First-principles data

Calculations on Y16Pt7Ge8 (Pm) with PBEsol yield a net moment of 0.00 μB/atom.

Calculations on Sr7Ca2O9 (P2/m) with r2SCAN yield a net moment of 0.00 μB/atom.